r²SCAN predicts that La4Pd12Ge (Im-3m, cubic) has a volume-specific absorption cross-section σ_abs/V of a small sphere in H₂O (400–700 nm) of 11 μm²/μm³ and a volume-specific absorption cross-section σ_abs/V of a small sphere in H₂O (700–1350 nm) of 6.1 μm²/μm³. r²SCAN predicts that Eu3Ni6Si2 (Im-3m, cubic) has a total magnetic moment per atom of 0.00 μ_B/atom. r2SCAN+U gives LaYCr2O8 (I-4m2) a Curie temperature T_C of 36 K, a magnetic transition temperature from mean-field theory (MFT) of 58 K, a Curie–Weiss temperature of 57 K, an energy span of the magnon dispersion of 72 meV, a magnon stiffness constant D of 68 meV Å² and an A_exch of 0.32 pJ/m. r²SCAN gives BaAgZn2 (Cmcm, orthorhombic) a bare intraband plasma frequency ħω_p of 4.13 eV, a lowest of the three principal unscreened plasma energies of 2.83 eV, an energy of the lowest plasmon mode of 7.92 eV, a Q_LSP (−ε′/ε″) at 633 nm of 0.51, an opaque-surface solar absorptance α_sol of 36 % and a visible light transmittance of a 10 nm film of 33 %. r2SCAN+rVV10 gives FrNpBr6 (R-3m) a Np–Br nearest-neighbor distance of 2.68 Å and a Fr–Br nearest-neighbor distance of 3.85 Å. r2SCAN+rVV10 gives C7H2Ag2O6 (C2/c, monoclinic) a m_e* of 8.60 mₑ. r²SCAN gives Sc3CoPd2 (P4/mmm) a largest on-site spin moment (sphere-integrated) of 1.42 μB. r²SCAN predicts that NiRh6Pt (P4/mmm, tetragonal) has a 3d-projected local density of states at the Fermi level per eV per nickel atom of 0.88, a 4d-projected local density of states at the Fermi level per eV per rhodium atom of 1.19 and a 5d-projected local density of states at the Fermi level per eV per platinum atom of 0.95.